Calculated properties

HSE06 gives Sb_{Sn} (site 1 of 4) in Pb4Sn4S7Se in #6 (sublattice concentration 1/8) a theoretical electronic gap between occupied and empty levels of 0.000 eV.